{"formula": "InBiPb₂TeSe₃", "sg": "Pmmm, orthorhombic", "xc": "r2SCAN+rVV10", "total magnetic moment per atom [Bohr magnetons per atom]": 0.00}
{"formula": "Ga3Ge2", "sg": "P-3m1", "xc": "DFT-r2SCAN", "total magnetic moment per atom [Bohr magnetons per atom]": 0.00}
{"formula": "CuY₃O₅", "sg": "P2₁/m, monoclinic", "xc": "DFT-r2SCAN", "total magnetic moment per atom [Bohr magnetons per atom]": 0.00}
{"formula": "Zr4NiSi4", "sg": "C2/m", "xc": "DFT-r2SCAN", "total magnetic moment per atom [Bohr magnetons per atom]": 0.00}
{"formula": "CuSe", "sg": "R3̄m, rhombohedral", "xc": "r2SCAN+rVV10", "total magnetic moment per atom [Bohr magnetons per atom]": 0.00}
{"formula": "ordered Sc₀.₅Ga₀.₅N", "sg": "Pmn2₁, orthorhombic", "xc": "DFT-r2SCAN", "total magnetic moment per atom [Bohr magnetons per atom]": 0.00}
{"formula": "Cu₂PdSb₂", "sg": "P3̄m1, trigonal", "xc": "r2SCAN+rVV10", "total magnetic moment per atom [Bohr magnetons per atom]": 0.00}
{"formula": "BeCN₂", "sg": "Cmc2₁, orthorhombic", "xc": "DFT-r2SCAN", "total magnetic moment per atom [Bohr magnetons per atom]": 0.00}
{"formula": "NbCr₄Ni₃O₁₂", "sg": "R3, rhombohedral", "xc": "r2SCAN+U", "remark": "the magnetic order is undecided", "total magnetic moment per atom [Bohr magnetons per atom]": 0.00}
{"formula": "La2CuFeO6", "sg": "R-3", "xc": "r2SCAN+U", "total magnetic moment per atom [Bohr magnetons per atom]": 0.30}
{"formula": "ScCo2Pt", "sg": "Pmmn", "xc": "DFT-r2SCAN", "total magnetic moment per atom [Bohr magnetons per atom]": 0.83}
{"formula": "BaCu4O5", "sg": "P4/m", "xc": "DFT-r2SCAN", "total magnetic moment per atom [Bohr magnetons per atom]": 0.00}
{"formula": "Al₃CdSb₅", "sg": "P1, triclinic", "xc": "r2SCAN+rVV10", "total magnetic moment per atom [Bohr magnetons per atom]": 0.00}
{"formula": "TeO₃", "sg": "Fd3̄m, cubic", "xc": "DFT-r2SCAN", "total magnetic moment per atom [Bohr magnetons per atom]": 0.00}
{"formula": "V₂PdZnO₆", "sg": "P1, triclinic", "xc": "r2SCAN+U", "remark": "the magnetic order is undecided", "total magnetic moment per atom [Bohr magnetons per atom]": 0.09}
{"formula": "ReNbBiO₆", "sg": "P2₁, monoclinic", "xc": "DFT-HSE06", "total magnetic moment per atom [Bohr magnetons per atom]": 0.00}
{"formula": "FeCrO3", "sg": "C2/m", "xc": "DFT-HSE06", "total magnetic moment per atom [Bohr magnetons per atom]": 0.00}
{"formula": "ZrZnBi₂O₆", "sg": "Cmc2₁, orthorhombic", "xc": "r2SCAN+rVV10", "total magnetic moment per atom [Bohr magnetons per atom]": 0.00}
{"formula": "NbCuO₃", "sg": "R3c, rhombohedral", "xc": "r2SCANh", "total magnetic moment per atom [Bohr magnetons per atom]": 0.00}
{"formula": "CrFe₂LuO₆", "sg": "P1, triclinic", "xc": "r2SCAN+U", "total magnetic moment per atom [Bohr magnetons per atom]": 0.17}
{"formula": "Rh₄FeCu₃O₉", "sg": "C2/m, monoclinic", "xc": "r2SCAN+U", "remark": "the magnetic order is undecided", "total magnetic moment per atom [Bohr magnetons per atom]": 0.29}
{"formula": "Ir₂FeTi", "sg": "Fm3̄m, cubic", "xc": "DFT-r2SCAN", "total magnetic moment per atom [Bohr magnetons per atom]": 1.07}
{"formula": "RhMo₄B₄", "sg": "P4̄m2, tetragonal", "xc": "DFT-r2SCAN", "remark": "the magnetic order is undecided", "total magnetic moment per atom [Bohr magnetons per atom]": 0.11}
{"formula": "HgCd3Te4", "sg": "Pmn21", "xc": "r2SCAN+rVV10", "total magnetic moment per atom [Bohr magnetons per atom]": 0.00}